Substitutional Be (Be_{Ta}) in cubic Ta in Im-3m, no. 229 was studied in r²SCAN, where its relaxation volume (216-site supercell) equals -6.9 Å³, its distance from the defect atom to the nearest Ta atom equals 2.81 Å and its Bader charge of the Be defect atom equals 0.07 e.
As on P's site next to a vacancy of P in zinc-blende InP in F-43m (in the lowest form on its migration path) was studied in GGA-PBEsol (remark: a rival form or path lies close; the same calculation in r2SCAN missed its lab check), where its relaxation volume (charge +1, Fermi level at the valence band top) equals -5.4 Å³ and its relaxation volume (charge +1, Fermi level at the conduction band bottom) equals 7.5 Å³.
N incorporated on the O sublattice (N_{O}) in anatase TiO2 (in its lowest form at each charge) was studied in HSE06 (remark: not checked against measurements), where its relaxation volume (charge -1, Fermi level at the valence band top) equals 1.7 Å³, its relaxation volume (charge -1, Fermi level at the conduction band bottom) equals 2.0 Å³, its slope of the formation energy with tensile biaxial strain in the (001) plane (charge -1, Fermi level at the valence band top) equals -83 meV/%, its slope of the formation energy with tensile strain under uniaxial stress along [100] (charge -1, Fermi level at the valence band top, minimum over orientations) equals -54 meV/% and its slope of the formation energy with tensile strain under uniaxial stress along [100] (charge -1, Fermi level at the valence band top, maximum over orientations) equals -12 meV/%.
Ge incorporated on the Ga sublattice complexed with interstitial O (Ge_{Ga}–O_{i}) in beta-Ga2O3 in C2/m, no. 12 (in its lowest form at each charge) was studied in DD-r2SCAN (remark: not checked against measurements), where its relaxation volume (charge +1, Fermi level at the valence band top) equals 6.8 Å³, its relaxation volume (charge +1, Fermi level at the conduction band bottom) equals 14.0 Å³, its slope of the formation energy with tensile biaxial strain in the (001) plane (charge +1, Fermi level at the valence band top) equals -114 meV/% and its slope of the formation energy with tensile strain under uniaxial stress along [100] (charge +1, Fermi level at the valence band top) equals 25 meV/%.
Interstitial Zr (Zr_{i}) in cubic Al3Zr in Pm-3m, no. 221 (in an open site, not as a dumbbell, lowest such form found) was studied in r²SCAN, where its relaxation volume (108-site supercell) equals 33.4 Å³.
A vacancy of Hf in monoclinic HfO2 in P21/c (in its lowest form at each charge) was studied in HSE06 (remark: a doubtful state; an unsure charge correction; not checked against measurements), where its relaxation volume (charge -4, Fermi level at the valence band top) equals 9.7 Å³ and its relaxation volume (charge -4, Fermi level at the conduction band bottom) equals 9.4 Å³.
Sn incorporated on the Ga sublattice complexed with a Ga vacancy defect (Sn_{Ga}–v_{Ga}) in monoclinic InGaZnO4 in P2/m, no. 10 (with its cations ordered, in its lowest form at each charge) was studied in r²SCAN (remark: not checked against measurements), where its relaxation volume (charge -2, Fermi level at the valence band top) equals 10.0 Å³, its relaxation volume (charge -2, Fermi level at the conduction band bottom) equals 3.7 Å³, its slope of the formation energy with tensile biaxial strain in the (001) plane (charge -2, Fermi level at the valence band top) equals -243 meV/% and its slope of the formation energy with tensile strain under uniaxial stress along [100] (charge -2, Fermi level at the valence band top) equals -37 meV/%.
Within DD-r2SCAN, Ti incorporated on the Si sublattice (Ti_{Si}) in 4H-SiC (in its lowest form at each charge) (remark: not checked against measurements) is found to have a relaxation volume (charge -1, Fermi level at the valence band top) of 7.6 Å³, a relaxation volume (charge -1, Fermi level at the conduction band bottom) of 7.1 Å³, a slope of the formation energy with tensile biaxial strain in the (001) plane (charge -1, Fermi level at the valence band top) of -216 meV/%, a slope of the formation energy with tensile strain under uniaxial stress along [100] (charge -1, Fermi level at the valence band top, minimum over orientations) of -95 meV/% and a slope of the formation energy with tensile strain under uniaxial stress along [100] (charge -1, Fermi level at the valence band top, maximum over orientations) of -68 meV/%.